YHBrI (space group #160) by TASK => directional harmonic mean hole mass ⟨1/mh*⟩⁻¹ 1.169 mₑ
In2S3 (space group #36), nanosheet, 1 layer by r²SCAN+D3(BJ)-ATM (remark: doubtful) => directional harmonic mean hole mass ⟨1/mh*⟩⁻¹ 1.519 mₑ
Li2ZnHfS4 (space group #111) by DFT-PBEsol (remark: doubtful) => directional harmonic mean hole mass ⟨1/mh*⟩⁻¹ 1.287 mₑ
FeOs3In12 (space group #38) by rSCAN => directional harmonic mean hole mass ⟨1/mh*⟩⁻¹ 0.753 mₑ, median photon energy of the optical transitions 2.787 eV
Cs3RbGe2Cl6Br2 (space group #38) by DFT (LDA) => directional harmonic mean hole mass ⟨1/mh*⟩⁻¹ 0.243 mₑ
Bi3GaS3Se3 (space group Pm) by r²SCAN+rVV10 => directional harmonic mean hole mass ⟨1/mh*⟩⁻¹ 0.604 mₑ
Sc3GaAlN5 (space group #44) by DFT-r2SCAN => directional harmonic mean hole mass ⟨1/mh*⟩⁻¹ 0.441 mₑ
LaY3Cu4S4Te4 (space group #1) by DFT-PBEsol => directional harmonic mean hole mass ⟨1/mh*⟩⁻¹ 0.377 mₑ, Hill shear modulus 35.55 GPa, modulus of elasticity (Hill average) 91.68 GPa, largest normal-mode wavenumber at the simulation cell's Brillouin-zone center 305.3 1/cm, energy of mixing ΔE_mix (reference states: YCuSTe and LaCuSTe, both in space group P21/c) 2.116 meV per atom, ν_VRH 0.290
Ag4MoWO8 (space group #216) by DFT-PBEsol => directional harmonic mean hole mass ⟨1/mh*⟩⁻¹ 2.173 mₑ
MgSn3O4 (space group #12), nanosheet, 2 layers by DFT-r2SCAN => directional harmonic mean hole mass ⟨1/mh*⟩⁻¹ 1.072 mₑ
ordered Hg0.25Zn0.75Se (space group #156) by r²SCAN+SOC => directional harmonic mean hole mass ⟨1/mh*⟩⁻¹ 0.229 mₑ
Cs3KH4S2Se2 (space group #1) by MS-B86bl => directional harmonic mean hole mass ⟨1/mh*⟩⁻¹ 1.643 mₑ, energy of mixing ΔE_mix (reference states: Cs2H2SSe and K2H2SSe, both in space group P-1) 7.716 meV per atom
SbSeCl (space group #12), nanosheet, 4 layers by r²SCAN+D3(BJ) => directional harmonic mean hole mass ⟨1/mh*⟩⁻¹ 0.596 mₑ
Mg2CdZn2Se5 (space group R3m) by DFT-PBEsol => directional harmonic mean hole mass ⟨1/mh*⟩⁻¹ 0.357 mₑ
Mo2S2SeTe (space group #6), nanosheet, 3 layers by r²SCAN+D3(BJ) (remark: doubtful: the gap is so narrow that the bands may be inverted) => directional harmonic mean hole mass ⟨1/mh*⟩⁻¹ 2.940 mₑ
Hf2PtNiSi2 (space group #160) by r²SCAN-L => directional harmonic mean hole mass ⟨1/mh*⟩⁻¹ 0.635 mₑ
Cu2SbPS6 (space group #8) by DFT-r2SCAN (remark: doubtful) => directional harmonic mean hole mass ⟨1/mh*⟩⁻¹ 3.416 mₑ
BiSbSeTe2 (space group #8), nanosheet, 1 layer by vdW-DF => directional harmonic mean hole mass ⟨1/mh*⟩⁻¹ 0.479 mₑ
Zn2HfGeO6 (space group #146) by rMS-RPBEl => directional harmonic mean hole mass ⟨1/mh*⟩⁻¹ 1.339 mₑ, energy of mixing ΔE_mix (reference states: ZnGeO3 and ZnHfO3, both in space group R-3) 30.76 meV per atom
PbGe2F6 (space group #12) by DFT-PBEsol => directional harmonic mean hole mass ⟨1/mh*⟩⁻¹ 1.316 mₑ
Na2Pb2S3 (space group #12) by DFT-PBEsol => directional harmonic mean hole mass ⟨1/mh*⟩⁻¹ 0.403 mₑ, Hill shear modulus 13.89 GPa, modulus of elasticity (Hill average) 35.12 GPa, ν_VRH 0.265, longitudinal wave velocity of the polycrystalline aggregate 3.047 km s⁻¹, aggregate shear-wave velocity VS 1.724 km s⁻¹
Pd2GeO6 (space group #12), nanosheet, 3 layers by HLE16 => directional harmonic mean hole mass ⟨1/mh*⟩⁻¹ 2.893 mₑ
CsGeSbBr6 (space group #149) by MGGAC (remark: doubtful) => directional harmonic mean hole mass ⟨1/mh*⟩⁻¹ 4.960 mₑ
rhombohedral CaUO4 by DFT-HSE06 (remark: doubtful) => directional harmonic mean hole mass ⟨1/mh*⟩⁻¹ 1.664 mₑ
Mg4Ti2SiGeN8 (space group #6) by revTPSS => directional harmonic mean hole mass ⟨1/mh*⟩⁻¹ 1.572 mₑ, energy of mixing ΔE_mix (reference states: Mg2TiSiN4 and Mg2TiGeN4, both in space group Pmn21) 1.810 meV per atom
CaZnTeO5 (space group #15) by DFT-r2SCAN (remark: doubtful) => directional harmonic mean hole mass ⟨1/mh*⟩⁻¹ 1.987 mₑ
MgCd3STe3 (space group #160) by DFT-r2SCAN => directional harmonic mean hole mass ⟨1/mh*⟩⁻¹ 0.273 mₑ
AlIn2Se3 (space group P1), sheet, 1 layer by r²SCAN+D3(BJ) => directional harmonic mean hole mass ⟨1/mh*⟩⁻¹ 3.025 mₑ
SrPb3Cu2O6 (space group #5) by DFT-r2SCAN => directional harmonic mean hole mass ⟨1/mh*⟩⁻¹ 0.354 mₑ, maximum spin magnetic moment on a single atom 0.449 μ_B
Na2CdBr2Cl2 (space group Cmmm) by vdW-DF-C09 (remark: doubtful) => directional harmonic mean hole mass ⟨1/mh*⟩⁻¹ 1.072 mₑ
SrPbSe2 (space group #166) by DFT (LDA) => directional harmonic mean hole mass ⟨1/mh*⟩⁻¹ 0.331 mₑ
ordered In0.2Al0.8Sb (space group #119) by DFT-r2SCAN => directional harmonic mean hole mass ⟨1/mh*⟩⁻¹ 0.187 mₑ